First-principles data

## Na3SmTm2Se6 (C2/m)
r²SCAN+rVV10 shifted to the HSE06 gap results
refractive index extrapolated to infinite wavelength: 2.37
high-frequency dielectric constant ε∞: 5.60
index of refraction n for 589 nm light: 2.52
optical birefringence (λ → ∞): 0.134
Δn at 589 nm: 0.182
Abbe no.: 11

## Ag5VS4Br2 (Amm2)
r²SCAN shifted to the HSE06 gap results
refractive index extrapolated to infinite wavelength: 2.91
high-frequency dielectric constant ε∞: 8.44
index of refraction n for 589 nm light: 3.42
optical birefringence (λ → ∞): 0.249
Δn at 589 nm: 0.819
photon energy at which the direct absorption coefficient reaches 1 μm⁻¹: 1.19 eV

## Sr3O6As (Cmc2_1, #36)
r²SCAN shifted to the HSE06 gap results
refractive index extrapolated to infinite wavelength: 1.88
high-frequency dielectric constant ε∞: 3.54
index of refraction n for 589 nm light: 2.27
optical birefringence (λ → ∞): 0.508
Δn at 589 nm: 1.365
photon energy at which the direct absorption coefficient reaches 1 μm⁻¹: 2.35 eV

## Pt2NiRb2S4 (Fmmm, #69)
r²SCAN+rVV10 shifted to the HSE06 gap results
refractive index extrapolated to infinite wavelength: 2.45
high-frequency dielectric constant ε∞: 5.98
index of refraction n for 589 nm light: 2.76
optical birefringence (λ → ∞): 0.147
Δn at 589 nm: 0.303
photon energy at which the direct absorption coefficient reaches 1 μm⁻¹: 2.12 eV

## ordered Ba0.25Sr0.25Ca0.5Te (P2/m, #10)
r²SCAN+rVV10 shifted to the HSE06 gap results
refractive index extrapolated to infinite wavelength: 2.39
high-frequency dielectric constant ε∞: 5.72
index of refraction n for 589 nm light: 2.58
optical birefringence (λ → ∞): 0.010
Δn at 589 nm: 0.018
photon energy at which the direct absorption coefficient reaches 1 μm⁻¹: 3.03 eV

## C16H12N6Pd (P21/c)
r²SCAN+rVV10 shifted to the HSE06 gap results
refractive index extrapolated to infinite wavelength: 1.94
high-frequency dielectric constant ε∞: 3.77
index of refraction n for 589 nm light: 2.03
optical birefringence (λ → ∞): 0.447
Δn at 589 nm: 0.532
Abbe no.: 13

## TaTi8AlCa10Si10O50 (P-1, #2)
r²SCAN shifted to the HSE06 gap results
refractive index extrapolated to infinite wavelength: 1.91
high-frequency dielectric constant ε∞: 3.66
index of refraction n for 589 nm light: 1.96
optical birefringence (λ → ∞): 0.139
Δn at 589 nm: 0.160
Abbe no.: 29

## SnLa2CaO6 (R-3, #148)
r²SCAN shifted to the HSE06 gap results
refractive index extrapolated to infinite wavelength: 1.97
high-frequency dielectric constant ε∞: 3.89
index of refraction n for 589 nm light: 2.01
optical birefringence (λ → ∞): 0.068
Δn at 589 nm: 0.071
Abbe no.: 41

## SrVP2O8 (C2/m, #12)
r²SCAN+U shifted to the HSE06 gap results
refractive index extrapolated to infinite wavelength: 1.82
high-frequency dielectric constant ε∞: 3.31
index of refraction n for 589 nm light: 1.87
optical birefringence (λ → ∞): 0.141
Δn at 589 nm: 0.173
Abbe no.: 21

## Ti4Y3O12 (Pnma, #62)
r²SCAN+U shifted to the HSE06 gap results
refractive index extrapolated to infinite wavelength: 2.33
high-frequency dielectric constant ε∞: 5.41
optical birefringence (λ → ∞): 0.307
Δn at 589 nm: 0.501
photon energy at which the direct absorption coefficient reaches 1 μm⁻¹: 1.63 eV
calculated offset of the absorption onset above the band gap: 0.06 eV

## BaBeAsH (P4/nmm)
r²SCAN shifted to the HSE06 gap results
refractive index extrapolated to infinite wavelength: 2.70
high-frequency dielectric constant ε∞: 7.32
index of refraction n for 589 nm light: 3.06
optical birefringence (λ → ∞): 0.127
Δn at 589 nm: 0.158
photon energy at which the direct absorption coefficient reaches 1 μm⁻¹: 1.87 eV

## C6H4BF3N2Se (P-1, #2)
r²SCAN+rVV10 shifted to the HSE06 gap results
refractive index extrapolated to infinite wavelength: 1.91
high-frequency dielectric constant ε∞: 3.64
index of refraction n for 589 nm light: 2.06
optical birefringence (λ → ∞): 0.736
Δn at 589 nm: 0.969
Abbe no.: 6.0

## Pb2BaSe3 (Immm, #71)
r²SCAN shifted to the HSE06 gap + spin-orbit coupling results
refractive index extrapolated to infinite wavelength: 3.38
high-frequency dielectric constant ε∞: 11.4
index of refraction n for 589 nm light: 4.14
optical birefringence (λ → ∞): 0.319
Δn at 589 nm: 0.380
photon energy at which the direct absorption coefficient reaches 1 μm⁻¹: 1.34 eV

## C20H22O6 (C2, #5)
r²SCAN+rVV10 shifted to the HSE06 gap results
refractive index extrapolated to infinite wavelength: 1.70
high-frequency dielectric constant ε∞: 2.89
index of refraction n for 589 nm light: 1.73
optical birefringence (λ → ∞): 0.072
Δn at 589 nm: 0.079
Abbe no.: 36

## C12H12Br2N4O3 (P2_1, #4)
r²SCAN+rVV10 shifted to the HSE06 gap results
refractive index extrapolated to infinite wavelength: 1.75
high-frequency dielectric constant ε∞: 3.06
index of refraction n for 589 nm light: 1.78
optical birefringence (λ → ∞): 0.141
Δn at 589 nm: 0.167
Abbe no.: 27

## SrPbSiS4 (P21/m)
r²SCAN+rVV10 shifted to the HSE06 gap results
refractive index extrapolated to infinite wavelength: 2.45
high-frequency dielectric constant ε∞: 5.99
index of refraction n for 589 nm light: 2.58
optical birefringence (λ → ∞): 0.074
Δn at 589 nm: 0.081
Abbe no.: 14

## Y2Si9B36C (Cm)
r²SCAN shifted to the HSE06 gap results
refractive index extrapolated to infinite wavelength: 3.03
high-frequency dielectric constant ε∞: 9.17
index of refraction n for 589 nm light: 3.35
optical birefringence (λ → ∞): 0.087
Δn at 589 nm: 0.110
photon energy at which the direct absorption coefficient reaches 1 μm⁻¹: 2.19 eV

## Ga2Mg3Cl8 (C2/m, #12)
r²SCAN+rVV10 shifted to the HSE06 gap results
refractive index extrapolated to infinite wavelength: 1.81
high-frequency dielectric constant ε∞: 3.27
index of refraction n for 589 nm light: 1.85
optical birefringence (λ → ∞): 0.029
Δn at 589 nm: 0.032
Abbe no.: 27

## Sr2Cu3O4Br2 (I4/mmm)
r²SCAN shifted to the HSE06 gap results
refractive index extrapolated to infinite wavelength: 1.99
high-frequency dielectric constant ε∞: 3.96
index of refraction n for 589 nm light: 2.09
optical birefringence (λ → ∞): 0.342
Δn at 589 nm: 0.450
photon energy at which the direct absorption coefficient reaches 1 μm⁻¹: 3.51 eV

## WTiMnO6 (P-31c, #163)
r²SCAN+U shifted to the HSE06 gap results
refractive index extrapolated to infinite wavelength: 2.33
high-frequency dielectric constant ε∞: 5.41
index of refraction n for 589 nm light: 2.45
optical birefringence (λ → ∞): 0.158
Δn at 589 nm: 0.166
Abbe no.: 13

## BaSrMgAsP (Cmc21)
r²SCAN+rVV10 shifted to the HSE06 gap results
refractive index extrapolated to infinite wavelength: 2.79
high-frequency dielectric constant ε∞: 7.79
index of refraction n for 589 nm light: 3.44
optical birefringence (λ → ∞): 0.063
Δn at 589 nm: 0.231
photon energy at which the direct absorption coefficient reaches 1 μm⁻¹: 1.77 eV

## Mg8ZnN6 (P63/mcm)
r²SCAN shifted to the HSE06 gap results
refractive index extrapolated to infinite wavelength: 2.18
high-frequency dielectric constant ε∞: 4.74
index of refraction n for 589 nm light: 2.33
optical birefringence (λ → ∞): 0.102
Δn at 589 nm: 0.048
photon energy at which the direct absorption coefficient reaches 1 μm⁻¹: 2.22 eV

## EuAgRb2F6 (P-1, #2)
r²SCAN shifted to the HSE06 gap results
refractive index extrapolated to infinite wavelength: 1.61
high-frequency dielectric constant ε∞: 2.59
index of refraction n for 589 nm light: 1.73
optical birefringence (λ → ∞): 0.091
Δn at 589 nm: 0.170
photon energy at which the direct absorption coefficient reaches 1 μm⁻¹: 2.73 eV

## Zn2NaRb2F7 (I4/mmm, #139)
r²SCAN shifted to the HSE06 gap results
refractive index extrapolated to infinite wavelength: 1.45
high-frequency dielectric constant ε∞: 2.11
index of refraction n for 589 nm light: 1.46
optical birefringence (λ → ∞): 0.000
Δn at 589 nm: 0.000
Abbe no.: 95

## PbSe (Cmcm, #63)
r²SCAN+rVV10 shifted to the HSE06 gap results
refractive index extrapolated to infinite wavelength: 3.85
high-frequency dielectric constant ε∞: 14.8
index of refraction n for 589 nm light: 4.98
optical birefringence (λ → ∞): 0.654
Δn at 589 nm: 0.734
photon energy at which the direct absorption coefficient reaches 1 μm⁻¹: 1.37 eV
experiment: PbSe (NaCl type, Fm-3m): electronic permittivity = 22.9 (300 K); PbSe (NaCl-type, Fm-3m): refractive index = 4.54 (at 6000 nm)

## Fr2RbCmF6 (Fm-3m)
r²SCAN shifted to the HSE06 gap results
refractive index extrapolated to infinite wavelength: 1.51
high-frequency dielectric constant ε∞: 2.28
index of refraction n for 589 nm light: 1.52
Abbe no.: 80
photon energy at which the direct absorption coefficient reaches 1 μm⁻¹: 7.60 eV
calculated offset of the absorption onset above the band gap: 2.34 eV

## LiNbOsGe (F-43m)
r²SCAN shifted to the HSE06 gap results
refractive index extrapolated to infinite wavelength: 4.46
high-frequency dielectric constant ε∞: 19.9
index of refraction n for 589 nm light: 7.59
photon energy at which the direct absorption coefficient reaches 1 μm⁻¹: 2.04 eV
calculated offset of the absorption onset above the band gap: 1.15 eV
photon energy at which the direct absorption coefficient reaches 10 μm⁻¹: 2.06 eV

## ordered GaSn0.5Ge0.5S3 (Fdd2, #43)
r²SCAN+rVV10 shifted to the HSE06 gap results
refractive index extrapolated to infinite wavelength: 2.49
high-frequency dielectric constant ε∞: 6.20
index of refraction n for 589 nm light: 2.66
optical birefringence (λ → ∞): 0.085
Δn at 589 nm: 0.114
photon energy at which the direct absorption coefficient reaches 1 μm⁻¹: 2.80 eV

## C2H10GaN (C2/c, #15)
r²SCAN+rVV10 shifted to the HSE06 gap results
refractive index extrapolated to infinite wavelength: 1.62
high-frequency dielectric constant ε∞: 2.61
index of refraction n for 589 nm light: 1.64
optical birefringence (λ → ∞): 0.026
Δn at 589 nm: 0.028
Abbe no.: 42

## FeMnCsCl6 (P312, #149)
r²SCAN+U+rVV10 shifted to the HSE06 gap results
refractive index extrapolated to infinite wavelength: 1.77
high-frequency dielectric constant ε∞: 3.13
index of refraction n for 589 nm light: 1.89
optical birefringence (λ → ∞): 0.037
Δn at 589 nm: 0.110
photon energy at which the direct absorption coefficient reaches 1 μm⁻¹: 2.35 eV

## In2Ba3As4 (C2/m, #12)
r²SCAN+rVV10 shifted to the HSE06 gap results
refractive index extrapolated to infinite wavelength: 3.30
high-frequency dielectric constant ε∞: 10.9
index of refraction n for 589 nm light: 3.87
optical birefringence (λ → ∞): 0.262
Δn at 589 nm: 0.127
photon energy at which the direct absorption coefficient reaches 1 μm⁻¹: 0.76 eV

## GaAtCl (C2/m, #12)
r²SCAN+rVV10 shifted to the HSE06 gap results
refractive index extrapolated to infinite wavelength: 2.20
high-frequency dielectric constant ε∞: 4.82
index of refraction n for 589 nm light: 2.36
optical birefringence (λ → ∞): 0.343
Δn at 589 nm: 0.462
photon energy at which the direct absorption coefficient reaches 1 μm⁻¹: 2.50 eV